Calculated properties

Calculations on the gas-phase reaction SiCl3(CH2CH2CH3) + Si(OCH3)(OSiH3)3 → SiCl2(OCH3)(CH2CH2CH3) + SiCl(OSiH3)3 (second reactant: a molecular model of a methoxy group; surface modeled: silica) with ωB97M-V//ωB97X-D3(BJ) (remark: not checked against measurements) yield a ΔG_rxn (100 °C, 1 bar) of -3.3 kJ mol⁻¹, a ΔG_rxn (200 °C, 1 bar) of -2.4 kJ mol⁻¹, a ΔG_rxn (300 °C, 1 bar) of -1.6 kJ mol⁻¹ and a ΔG_rxn (400 °C, 1 bar) of -0.7 kJ mol⁻¹.
Calculations on thermal ALD of NiSi on Ni/Si-terminated NiSi(111) from Ni(dmap)2, then SiH3N(CH3)2 (doses: 10 Pa for 2 s then 100 Pa for 10 s, with 5 s purges, dmap: 1-dimethylamino-2-propoxide) with a mean-field microkinetic model on r²SCAN+rVV10//rev-vdW-DF2 (worse than guessing on published processes) (remark: this model missed its lab check; the precursor already loosens a ligand as it lands; the model has no sink for the precursor's carbon, so any that stays limits growth; saturation is unsure, as dense layers rebuild the surface; no growth of NiSi, with solid SiO2 favoured; that may be false, as this functional puts deposition too far uphill) yield a net Ni deposition per ALD cycle at 100 °C of 0.00 atoms/nm², a net Si deposition per ALD cycle at 100 °C of 0.00 atoms/nm², a net Ni deposition per ALD cycle at 400 °C of 0.00 atoms/nm² and a net Si deposition per ALD cycle at 400 °C of 0.00 atoms/nm².
With HSE06+D3(BJ), we obtain for a W vacancy near the interface of h-BN on monolayer WSe2 (3.2 Å into the monolayer WSe2 from interface 2, at a site bonded to 6 Se) (remark: one site in one model; one charge is only metastable; includes a wider rearrangement of the stack; not converged with the cell's size; this method missed its lab check) a thermodynamic charge transition level ε(+1/0) relative to the valence band maximum of monolayer WSe2 of -0.01 eV, a (+1/0) transition level below the conduction band minimum of monolayer WSe2 of 1.76 eV, a transition level above valence band of h-BN (+1/0) of 1.52 eV and a transition level below conduction band of h-BN (+1/0) of 4.01 eV.
With HSE06 hybrid DFT, we obtain for B on Ga's site next to Zn on Ga's site in wurtzite GaN [P63mc] (in its lowest form at each charge) (remark: not checked against measurements) a defect relaxation volume for q = 0 of -4.8 Å3, a dE_f/dε for biaxial strain in the (001) plane, tension positive, q = 0 of 39 meV/%, a minimum ∂E_form/∂ε over orientations, uniaxial tension along [100] with lateral relaxation, charge state 0 of -10 meV/% and a strain derivative of the defect formation energy for uniaxial stress along [100] (tensile strain positive), charge state 0, maximum over defect orientations of 53 meV/%.
With HSE06 ΔSCF on r²SCAN geometries, we obtain for a Zn atom (neighbours O at 1.88, 2.00 and 2.06 Å; H at 1.62 Å; nearest metal In at 3.02 Å; 1.62 Å from the defect) at an O vacancy holding one H (charge -1; as H on metal; the missing O was bonded to 3 In and 1 Zn; nearest metals In at 1.9 Å, Zn at 2.2 Å, In at 2.3 Å, In at 2.5 Å and Ga at 3.2 Å) in amorphous oxide with a metal composition of In:Ga:Zn = 4:1:1 (remark: not checked against measurements; a learned potential made the glass; it may ionize in a larger cell; metals trap two of the electrons, and in HSE06 such forms are almost never as stable as charge +1; without the cell's charged background, about 0.2 eV higher per unit of positive charge) a core-electron binding energy shift ΔCEBE of Zn 2p from the Zn mean in the defect-free film of -0.40 eV.
With r²SCAN+rVV10//rev-vdW-DF2, we obtain for the sublimation 1/3 Ga3(CH2SiMe3)6(N3)3(s) → GaC8H22N3Si2(g) (CH2SiMe3 has SMILES C[Si](C)(C)[CH2-]) (molecular crystal, space group P-1, 2 formula units per primitive cell) (remark: the same calculation in rev-vdW-DF2 missed its lab check on differences between like compounds) an energy of sublimation in the static-lattice approximation of 156.4 kJ mol⁻¹ and a subl. enthalpy (298 K, ΔE_static − 2RT approximation) of 151.4 kJ mol⁻¹.
With r2SCAN meta-GGA, we obtain for substitutional Al on the Ge site at the 90° Shockley partial dislocation in germanium [Fd-3m] (Burgers vector 1/6⟨112⟩, line along ⟨110⟩, glide plane (111), core structure: glide set, with the single-period reconstruction, one defect per 16.1 Å of line) (remark: this method missed its lab check in Si) a defect–dislocation binding energy at EF = EV + 0.02 eV, positive for attraction of 0.30 eV and a defect–dislocation binding energy at EF = EV + 0.25 eV, positive for attraction of 0.30 eV.
With HSE06 at r²SCAN's lattice, we obtain for a pair made of O-site C and Zr-site Y in monoclinic zirconia [P21/c] (charge +3, at a 3-fold site of O, C1 symmetry, local vibrational mode: the highest of 3, mainly a stretch of O-C) (remark: its lab check passed, but had no case like this) a harmonic vibrational frequency of 1366 cm-1.
With r²SCAN with a full core hole, we obtain for the O atom (of those within 4 Å) whose 1s level changes most at an O vacancy (charge 0) in indium zinc oxide (amorphous, 2 In per 1 Zn) (remark: such values missed their lab check; a learned potential made the glass; some sites may ionize in a larger cell; some sites aren't minima in HSE06; some sites include a lasting rearrangement of the glass) a mean O K-edge absorption onset over the 5 sites bonded to 4 In (cross-section threshold 0.25 Mb, 1 eV broadening, calibrated to the measured ZnO peak) of 531.07 eV, a centre of gravity of the oxygen K-edge absorption spectrum over 528–548 eV, with 1 eV broadening and calibration to the measured peak of ZnO, averaged across 23 sites of 538.12 eV, a lowest O K-edge XAS centroid among 23 sites (528–548 eV window, 1 eV broadening, aligned to the experimental peak of ZnO) of 537.86 eV, a centroid energy Ec of the O K-edge X-ray absorption spectrum (integration window 528–548 eV, 1 eV broadening, measured ZnO peak as energy calibrant, largest value for 23 sites) of 538.63 eV, an O K-edge NEXAFS centroid variability between sites (1 SD, n = 23) of 0.19 eV and a centroid of the O K-edge X-ray absorption spectrum between 528 and 548 eV, broadened by 1 eV, aligned to the experimental peak of ZnO and averaged over the 7 sites where O is coordinated by 3 In of 538.12 eV.
With PBE0-D3(BJ)/SMD//B3LYP-D4, we obtain for the cleavage of the Ge-H bond of GeH2(SiH3)-H (a cluster model of SiGe) by HF2⁻ with NH4⁺ in aqueous solution (3 further explicit waters, etchant at 1 mol/L, its parts already together, direct path with no adduct) (remark: this method missed its lab check; ωB97M-V's barriers for Ge and SiGe are far above those from measured etch rates) a ΔG‡ at 25 °C (maximum rise in G from the reactants or any prior minimum) of 127.4 kJ mol⁻¹ and a log10 of the pseudo-first-order Eyring rate constant per bond in s⁻¹ at 25 °C and 1 mol/L preassociated etchant of -9.5.
Calculations on the band of the bend of CH bonded to two C and Ru (the 4th highest in wavenumber of 5 such; 4 modes per cell) at the reacting site after the step Si-H* + Ru(EtCp)(dmpd) → Si-Ru(EtCp)* + Hdmpd (dmpd = 2,4-dimethylpentadienyl) on Si(100)-(2×1), with one H on each dimer atom (1.2 nm² cell) with r²SCAN+rVV10 (remark: the product may have lower forms) yield a share of the assigned vibration in the band of 77 %.
Calculations on a 4-layer stack of MoSi2N4 in AbBcBbA BcCaCcB CaAbAaC BcCaCcB stacking (sites lettered from the bottom, anions in capitals) with optB86b-vdW (remark: not checked against measurements) yield a calculated band-gap energy of 1.46 eV.
Calculations on an In atom (bonded to 6 O; 3.83 Å from the defect) (the lower in coupling of 2 such) at an O vacancy holding one H (charge +1; as H on metal; the missing O was bonded to 2 In and 1 Zn; nearest metals Zn at 1.9 Å, In at 2.2 Å, In at 2.6 Å, Zn at 2.7 Å and In at 3.3 Å) in indium zinc oxide (amorphous, 5 In per 1 Zn) with r2SCAN meta-GGA (remark: such values missed their lab check, which had only other elements; a learned potential made the glass; includes a lasting rearrangement of the glass; the sign means little, as η is near 1) yield a ¹¹⁵In nuclear quadrupole coupling constant (C_Q) of 119 MHz and a quadrupolar asymmetry parameter ηQ of 0.94.
Calculations on perovskite-phase NaTaO3 ((110) film at 0% biaxial strain, space group P-1) with DFT-LDA (remark: not checked against measurements) yield an E(strained) − E(stress-free) of 1.5 meV per formula unit and an average in-plane stress (tensile positive) of 0.0 GPa.
With LDA + Kubo-Greenwood on PBEsol geometries, we obtain for F randomly substituted for Mo in molybdenum [Im-3m] (12.0 per 100 lattice sites, atoms at rest, averaged over directions) (remark: the lattice partly rebuilt itself on relaxing) a residual (zero-temperature) resistivity of 84.4 μΩ-cm and a ratio of residual resistivity ρ0 to defect content of 7.0 μΩ cm per % of sites.
With HSE06 hybrid DFT, we obtain for Al on Si's site next to Y on Hf's site in HfSiO4 [I41/amd] (charge -1, spin 1/2, about Cs symmetry, nucleus: Hf with 8 O at 2.11 to 2.27 Å, 4.27 Å from the atom with the most spin) (remark: the isotropic part lacks core polarization) a smallest-magnitude principal value of the ¹⁷⁷Hf hyperfine tensor of -0.89 MHz, a hafnium-177 hyperfine interaction tensor eigenvalue with the middle absolute value of -1.19 MHz and a largest-magnitude principal value of the ¹⁷⁷Hf hyperfine tensor of -1.30 MHz.